| formula | space group | measured | method | remark | mass per unit volume [g/cc] |
|---|---|---|---|---|---|
| MnAl | I41/amd | MnAl (τ (L1_0), P4/mmm): density = 5.2 g/cm³ | r2SCAN | elastically unstable | 4.88 |
| Ba2Pt4GaSb3 | P-4m2 | - | r2SCAN | - | 10.5 |
| Eu3Bi2S4F4 | I4/mmm | - | r2SCAN+rVV10 | - | 6.83 |
| C12H12Br2CdN2 | C2/c, monoclinic | - | r2SCAN+rVV10 | - | 2.32 |
| CuMg2Co3O8 | R3m, rhombohedral | - | r2SCAN+U | - | 5.16 |
| Ca2Ag3GaSn4 | P-4m2, tetragonal | - | r2SCAN | - | 6.50 |
| SrSbS3 | C2/m, monoclinic | - | r2SCAN+rVV10 | - | 3.77 |
| ScIn2F5 | C2/c | - | r2SCAN | - | 4.21 |
| BaNi5Sb2 | Immm, orthorhombic | - | r2SCAN | - | 8.05 |
| Ba2AgGa4Ge3 | P-4m2, tetragonal | - | r2SCAN | - | 6.35 |
| Ba2TiTaS6 | R-3m | - | r2SCAN | - | 4.97 |
| SrPd3AgIn | P-6m2, hexagonal | - | r2SCAN | - | 8.52 |
| TaNb3(PO4)6 | R3, rhombohedral | - | r2SCAN | - | 3.49 |
| Ge4SbTe5 | Immm, orthorhombic | - | r2SCAN+rVV10 | elastically unstable | 6.46 |
| V5P6O24Te | P1, triclinic | - | r2SCAN+U | - | 3.61 |
| BaGa2O4 | P6322, hexagonal | - | r2SCAN | - | 5.08 |
| ZrCrCo4 | F-43m, cubic | - | r2SCAN | - | 7.97 |
| Ca2InBi3 | C2/c, monoclinic | - | r2SCAN+rVV10 | - | 7.59 |
| Sr3CoMn2O9 | C2/m, monoclinic | - | r2SCAN+U | - | 5.62 |
| Ti4SnSb | I4mm, tetragonal | - | r2SCAN | - | 6.28 |
| Ag2O(SO4) | C2/m, monoclinic | - | r2SCAN | - | 4.64 |
| Sr3TaO6 | C2/m, monoclinic | - | r2SCAN | - | 5.79 |
| Cu4Zn3 | I4/mmm, tetragonal | - | r2SCAN | elastically unstable | 8.63 |
| MnTiF6 | Fm-3m | MnTiF6 (VF3 type, R-3c): density = 3.09 g/cm³ (powder, X-ray density) | r2SCAN+U | - | 2.87 |
| Y(CO3)2 | I-42d, tetragonal | - | r2SCAN | - | 3.34 |
| Ba6RhN2 | C2/m, monoclinic | - | r2SCAN+rVV10 | - | 4.74 |
| C3H6N2O | I41/a, tetragonal | - | r2SCAN+rVV10 | - | 1.55 |
| C12H20Ca2CuN6O22 | P-1 | - | r2SCAN+rVV10 | - | 2.10 |
| CuZnFe4O8 | R3m, rhombohedral | - | r2SCAN+U | - | 5.37 |
| Ag3InZrTe4 | P-43m | - | r2SCAN+rVV10 | elastically unstable | 5.66 |
| Co2Ta2O7 | C2/m, monoclinic | - | r2SCAN+U | - | 6.66 |
| TiVO4 | C2221, orthorhombic | - | r2SCAN+U | - | 4.01 |